DFT results

zinc-blende CdS (space group F-43m), interstitial F by DD-RSH-CAM -> d$_{NN}$(F–S) at q = +1 1.62 Å, d$_{NN}$(F–Cd) at q = -1 2.35 Å